Simulation summary

- tetragonal Fe2As(100) (P4/nmm), d_slab = 8.9 Å: GGA-PBE D(E) averaged from about 0.2 eV below to about 0.2 eV above EF 0.909 states/eV per atom, electron spin polarization in an energy window around EF -28.23 %, largest on-site spin moment 2.527 Bohr magnetons
- monoclinic MoRuGe2(100) (P21), d_slab = 14.7 Å: LDA D(E) averaged from about 0.2 eV below to about 0.2 eV above EF 0.742 states/eV per atom
- orthorhombic RuC2(100) (Pmmn), d_slab = 6.4 Å: r2SCAN+rVV10 D(E) averaged from about 0.2 eV below to about 0.2 eV above EF 0.597 states/eV per atom
- cubic YPb3(111) (Pm-3m), d_slab = 8.5 Å: r²SCAN (remark: doubtful) D(E) averaged from about 0.2 eV below to about 0.2 eV above EF 0.358 states/eV per atom
- tetragonal CoPtNi (P4/nmm): GGA-PBEsol D(E) averaged from about 0.2 eV below to about 0.2 eV above EF 1.236 states/eV per atom, electron spin polarization in an energy window around EF -63.46 %, largest on-site spin moment 1.748 Bohr magnetons
- cubic NbTaMo2(110) (Fm-3m), d_slab = 4.5 Å: GGA-PBE D(E) averaged from about 0.2 eV below to about 0.2 eV above EF 1.422 states/eV per atom
- tetrataenite (NiFe), (110) facet, d_slab = 5.2 Å: LDA D(E) averaged from about 0.2 eV below to about 0.2 eV above EF 1.032 states/eV per atom, electron spin polarization in an energy window around EF -47.87 %, largest on-site spin moment 2.864 Bohr magnetons
- TiSbSe2Te2 (Pm), sheet, 2 layers: PBE+D3(BJ) D(E) averaged from about 0.2 eV below to about 0.2 eV above EF 0.346 states/eV per atom